Simulation summary

ZnP in P-1, temperature: 600 K | r2SCAN | phonon frequency below which 50% of the heat is carried for a grain size of 100 nm: 69 1/cm | phonon frequency below which 90% of the heat is carried for a grain size of 100 nm: 150 1/cm
KAgSe in P4/nmm | HSE06+SOC | intrinsic carrier conc. (T = 900 K): 1.1e+16 cm^-3
Mn3B7O13F boracite | r2SCAN+U | rms displacement of F along c at 298 K: 0.122 angstrom | F RMS displacement ⊥ c at 298 K: 0.093 angstrom
Be3Mn4Si3O12Se in P-43n | r2SCAN+U | vib. free energy (50 K): 88 meV atom⁻¹ | vib. free energy (100 K): 87 meV atom⁻¹ | vib. free energy (200 K): 79 meV atom⁻¹ | vib. free energy (298 K): 66 meV atom⁻¹ | vib. free energy (600 K): -7 meV atom⁻¹ | vib. free energy (1000 K): -156 meV atom⁻¹
K2Ti2O5 in C2/m | HSE06 | electronic dielectric constant: 3.16 | optical index n: 1.78 | Δn: 0.081 | below-bandgap Fresnel reflectance: 0.078 | electronic polarizability: 14.0 Å³ per formula unit
Ta6Co16Si7 in Fm-3m | r2SCAN | average frequency weighted by the Ta partial VDOS: 120 1/cm | average frequency weighted by the Co partial VDOS: 243 1/cm | average frequency weighted by the Si partial VDOS: 361 1/cm
CaSc2Pd3 in P4/mmm | r2SCAN | ħω_p: 5.6 eV | rms electron speed at E_F: 0.64 ×10⁶ m/s | total density of states at E_F (spin up + spin down): 0.57 per eV per atom | λ_e-ph: 0.25 | transport EPC parameter: 0.29 | phonon energy at which the cumulative transport electron-phonon coupling reaches half its total: 9.9 meV
CuP2 in P21/c | r2SCAN | rms displacement of Cu along the a axis at 298 K: 0.088 angstrom | root mean square displacement (RMSD) of Cu along the crystallographic b axis at 298 K: 0.107 angstrom | rms displacement of Cu along c at 298 K: 0.102 angstrom | rms displacement of P along the a axis at 298 K: 0.076 angstrom | root mean square displacement (RMSD) of P along the crystallographic b axis at 298 K: 0.074 angstrom | rms displacement of P along c at 298 K: 0.075 angstrom
BaInVF6 in P3m1 | r2SCAN+U | ω_max: 569 1/cm | highest Γ-point LO phonon wavenumber: 569 1/cm | average phonon frequency ⟨ω⟩: 214 1/cm | Debye temperature from the mean phonon frequency: 410 K | widest phononic band gap: 63 1/cm | zero-point vibrational energy: 39.7 meV atom⁻¹
Ca2As in I4/mmm, n-type conduction | HSE06+SOC | S (300 K, doping 1e+18 cm⁻³): -530 μV/K | S (300 K, doping 1e+19 cm⁻³): -335 μV/K | S (300 K, doping 1e+20 cm⁻³): -144 μV/K | S (300 K, doping 1e+21 cm⁻³): -25 μV/K
BaTm2Se4 in Pnma | r2SCAN+rVV10 | rms vibrational amplitude of barium along a single axis at T = 298 K: 0.095 angstrom | rms vibrational amplitude of thulium along a single axis at T = 298 K: 0.088 angstrom | rms vibrational amplitude of selenium along a single axis at T = 298 K: 0.090 angstrom
Ca2MgS3 in P-3m1, temperature: 300 K | r2SCAN | heat-carrier mean free path (median): 16 nm | v_median of heat-carrying phonons: 3.2 km s⁻¹ | τ_median of heat-conducting phonons: 4.6 ps
Ca2ZnBiSb in Cmc21 | r2SCAN+rVV10 and r2SCAN | ⟨ε_∞⟩: 12.88
Ga3VO7 in R3m, positive charge carriers (holes) | r2SCAN+SOC | S (900 K, doping 1e+18 cm⁻³): 840 μV/K | S (900 K, doping 1e+19 cm⁻³): 641 μV/K | S (900 K, doping 1e+20 cm⁻³): 443 μV/K | S (900 K, doping 1e+21 cm⁻³): 248 μV/K
V3WSe8 in Cm, temperature: 600 K | r2SCAN+rVV10 | cubic-to-harmonic force ratio in percent at classical thermal displacements: 20 | four-phonon share of heat-carrying phonon scattering in per cent: 6 | percentage of κ_lat carried by phonon coherences: 1
Rb2NaRhCl6 in P-3m1 | r2SCAN+rVV10 | average frequency weighted by the Rb partial VDOS: 64 1/cm | average frequency weighted by the Na partial VDOS: 192 1/cm | average frequency weighted by the Rh partial VDOS: 199 1/cm | average frequency weighted by the Cl partial VDOS: 179 1/cm
Ca4AsNSe in I4mm | HSE06+SOC | relaxation-time-normalized electrical conductivity of the undoped crystal at 900 K: 8e-05 ×10¹⁸ per Ω m s
RbCu3S2 in C2/m, positive charge carriers (holes) | HSE06+SOC | S (300 K, doping 1e+18 cm⁻³): 606 μV/K | S (300 K, doping 1e+19 cm⁻³): 408 μV/K | S (300 K, doping 1e+20 cm⁻³): 214 μV/K | S (300 K, doping 1e+21 cm⁻³): 37 μV/K
Sr3CaSn4O12 in Pm | r2SCAN (remark: signs depend on the cell's orientation) | electro-optic coefficient r31: 0.13 pm/V | electro-optic coefficient r53: 0.10 pm/V | electro-optic coefficient r33: 0.08 pm/V | electro-optic coefficient r23: 0.04 pm/V
AgB4O6F in C2 | r2SCAN (remark: signs depend on the cell's orientation) | optical-phonon contribution to the Pockels tensor element r22: 0.62 pm/V | optical-phonon contribution to the Pockels tensor element r61: -0.53 pm/V | optical-phonon contribution to the Pockels tensor element r12: -0.16 pm/V | optical-phonon contribution to the Pockels tensor element r43: -0.52 pm/V | optical-phonon contribution to the Pockels tensor element r63: 0.28 pm/V | optical-phonon contribution to the Pockels tensor element r52: 0.11 pm/V
K2AlF5·H2O in Cmcm | HSE06 | electronic dielectric constant: 1.92 | optical index n: 1.39 | Δn: 0.013 | below-bandgap Fresnel reflectance: 0.026 | electronic polarizability: 7.61 Å³ per formula unit
BaB2S6 in Cmce | r2SCAN | rms vibrational amplitude of barium along a single axis at T = 0 K: 0.048 angstrom | rms vibrational amplitude of boron along a single axis at T = 0 K: 0.060 angstrom | rms vibrational amplitude of sulfur along a single axis at T = 0 K: 0.054 angstrom
ScMo2O7F in P2/c, temperature: 300 K | r2SCAN | frequency at which the normalised accumulated lattice thermal conductivity reaches 50%: 77 1/cm | frequency at which the normalised accumulated lattice thermal conductivity reaches 90%: 354 1/cm
Y3CuGeSe7 in P63, temperature: 300 K | r2SCAN | lattice contribution to the thermal conductivity along a within one grain of size 100 nm: 1.0 W/(m K) | intragranular κ_lat along the b axis (grain size 100 nm): 1.0 W/(m K) | intragrain lattice thermal conductivity along c for a grain size of 100 nm: 1.1 W/(m K)